Comparing methods with experiment: density

U2Mn3Si5 (P4/mnc): calculated: r²SCAN 8.4 g/cm³ | lab: 8.45 g/cm³ (tetragonal, directly measured, not X-ray)
plagionite (Pb5Sb8S17): calculated: r2SCAN+rVV10 5.5 g/cm³ | lab: 5.57 g/cm³ (plagionite, calculated from unit cell, X-ray); 5.56 g/cm³ (plagionite, specific gravity of mineral)
TlAgPbAs2S5 (P-1): calculated: r2SCANh 5.55 g/cm³; r²SCAN 5.55 g/cm³; r2SCAN+rVV10 5.78 g/cm³ | lab: 5.81 g/cm³ (hatchite); 5.8 g/cm³ (hatchite, calculated from X-ray cell)
Ho (P63/mmc): calculated: GGA-PBE 7.957 g/cm³ | lab: 8.76 g/cm³ (288 to 298 K)
B6P (R-3m): calculated: HSE06 2.63 g/cm³; HSE06+D3 2.68 g/cm³; GGA-PBEsol 2.622 g/cm³; r2SCAN+rVV10 2.61 g/cm³; GGA-PBE 2.59 g/cm³; r²SCAN 2.61 g/cm³ | lab: 2.599 g/cm³ (boron carbide type, 300 K, pycnometric)
FeB-type HfSi (Pnma): calculated: derived from the RPA on the volume (on r2SCAN's orbitals) 10.17 g/cm³; r2SCAN+rVV10 10.21 g/cm³; LDA 10.47 g/cm³; r²SCAN 10.14 g/cm³; GGA-PBEsol 10.27 g/cm³; GGA-PBE 9.99 g/cm³ | lab: 10.28 g/cm³ (X-ray); 10.27 g/cm³ (FeB type)
Cu3VS4 (P-43m): calculated: r²SCAN 4.332 g/cm³; HSE06 3.77 g/cm³ | lab: 4 g/cm³ (sulvanite, specific gravity); 3.86 g/cm³ (sulvanite); 3.94 g/cm³ (sulvanite, calculated from cell, X-ray)
Cu4SnS4 (P21/c): calculated: r²SCAN 4.98 g/cm³ | lab: 4.953 g/cm³ (α, monoclinic, 170 K, from X-rays)